First-principles data

La6PtZn5 (C2/m, #12), neutral antisite platinum on the zinc sublattice (next to 8 La), 36-atom simulation cell, with respect to the elemental phases / r2SCAN+D3(BJ) / ΔEf: -1.87 eV
Ba2AgZn3In4 (P-4m2, #115), neutral antisite indium on the zinc sublattice (5-fold site), 30-atom simulation cell, with respect to the elemental phases / DFT-r2SCAN / ΔEf: -0.35 eV
In4P3Sb (R3m, #160), neutral antisite phosphorus on the antimony sublattice, 32-atom simulation cell, with respect to the elemental phases / mBEEF (remark: doubtful: it includes the strain energy of another functional's geometry) / ΔEf: -0.45 eV
Ti4AlAsN2 (P-6m2, #187), neutral nitrogen-site vacancy, 32-atom simulation cell, with respect to the elemental phases / SG4 (remark: doubtful: it includes the strain energy of another functional's geometry) / ΔEf: 4.49 eV
SnGe7Se7Te (Pmm2, #25), neutral germanium-site vacancy (site 1 of 5), 32-atom simulation cell, with respect to the elemental phases / DFT (LDA) (remark: doubtful: it includes the strain energy of another functional's geometry) / ΔEf: 0.88 eV
Zr3CoPtNiAl3 (P3, #143), neutral interstitial cobalt, 27-atom simulation cell, with respect to the elemental phases / DFT-r2SCAN / ΔEf: 2.60 eV
Al2Ge2O7 (P21/m), neutral Ge vacancy (site 1 of 2), 44-atom cell, from the pure elements / MACE-MPA-0 (machine-learned potential) / ΔEf: 7.36 eV
Na2LaYSe4 (P2/m, #10), neutral sodium-site vacancy (site 2 of 2), 32-atom simulation cell, with respect to the elemental phases / N12 (remark: doubtful: it includes the strain energy of another functional's geometry) / ΔEf: 3.07 eV